Calculated properties

dissociation of rearranged Co(O)H₂⁺ into Co(O)H and H⁺ in the gas phase; ωB97M-V//ωB97X-D3(BJ) (remark: not checked against measurements; unsure, as CCSD(T) disagrees; the double hybrid and the other functionals disagree); dissociation energy (T = 0 K) 10.78 eV
CH₃NC(ads) → CH₂NC(ads) + H(ads) on Si-terminated RhSi(011) (MnP type, axes b < a < c); harmonic transition-state theory on RPBE//rev-vdW-DF2; log₁₀ of the forward rate constant kf (s⁻¹) at 200 °C 1.2; log₁₀ of the forward rate constant kf (s⁻¹) at 300 °C 3.2; log₁₀ of the forward rate constant kf (s⁻¹) at 400 °C 4.7; lg(k_rev/s⁻¹) at 300 °C, site-normalised, unit coverages 4.0
InGaZnO₄ in the amorphous state, O atom (neighbours Ga at 1.96 Å (which has 4 O), Ga at 2.00 Å (4 O), Ga at 2.02 Å (5 O), In at 2.17 Å (5 O); 2.41 Å from the defect) at an O vacancy (charge +2; the missing O was bonded to 1 In, 2 Ga and 1 Zn; nearest metals In at 2.3 Å, Zn at 2.3 Å, Ga at 2.4 Å, Ga at 2.7 Å and Ga at 2.9 Å); r2SCAN ΔSCF (remark: not checked against measurements; a learned potential made the glass; includes a lasting rearrangement of the glass; without the cell's charged background, about 0.2 eV higher per unit of positive charge); oxygen 1s core-level binding energy minus its mean value in the film without defects 1.04 eV
interstitial H in amorphous In-Ga oxide (In:Ga = 2:1), 180-atom sample no. 8; HSE06 (relaxed in HSE06) + transition-state theory with r2SCAN prefactors (remark: a learned potential made the glass; the activation energy is too high, to judge by measurements); activation energy for defect diffusion (charge +1, 100–400 °C) 1.35 eV; log10 of the Arrhenius prefactor of the diffusivity in cm²/s for charge +1 between 100 and 400 °C -1.2
gallium mononitride, nickel interstitial, net magnetization 1 μB (q = +1), 0 μB (q = 0); HSE06 (remark: such energies were too low in their lab check); vertical PL energy, conduction band electron captured by the defect at q = +1 0.08 eV; Franck-Condon photoionization energy for electron release from charge 0 1.72 eV; Eem for hole capture at q = 0 (vertical, if radiative) 1.49 eV; vertical photoionization energy for hole emission from charge state +1 3.14 eV
aluminium nitride, oxygen-for-nitrogen substitution, charge state -1, off-center O, free-carrier scattering neglected, defect concentration 1×10²⁰ cm⁻³, 300 K, RTA; r2SCAN + T-matrix and Boltzmann transport (remark: this method missed its lab check on dopants that give free carriers; the defect's scattering is probably a little low); phonon frequency at 50% cumulative lattice thermal conductivity 6.0 THz; phonon mean free path ℓ at which the normalised accumulated κ is 50% 74 nm
anatase titanium(IV) oxide [I4₁/amd], nitrogen-for-oxygen substitution next to a nitrogen-for-oxygen substitution, most stable configuration of each charge state; r²SCAN (remark: its two charges lie on unlike sites or axes; not checked against measurements); (4+/2+) thermodynamic transition level above the valence band edge 1.80 eV; shift per unit pressure of the (+4/+2) defect level measured from the valence band edge, ET − EV -16 meV/GPa; pressure coefficient of EC − ε(+4/+2) 13 meV/GPa
Cu₂O(100) model of the Cu native oxide, with 5.6 bridging OH sites per nm², reaction O-H* + HfCl4 → O-HfCl3* + HCl at a full inhibitor layer of butylphosphonic acid (bound by BuPO3H2 + OH* → PC4H10O3* + H2O; 5.6 per nm²), less one molecule per cell,, lateral cell area 1.43 nm², under 10 Pa of gas; transition-state theory on HSE06-D3(BJ)//r2SCAN+rVV10 (remark: not checked against measurements; from a constrained structure, not a true saddle; the reference layer relaxed to a lower form; the true top may be higher; with estimated vibrations); common logarithm of the net per-site reaction rate in s⁻¹ at 150 °C, competition from other reactions ignored -8.4; common logarithm of the net per-site reaction rate in s⁻¹ at 250 °C, competition from other reactions ignored -6.8; common logarithm of the net per-site reaction rate in s⁻¹ at 350 °C, competition from other reactions ignored -5.7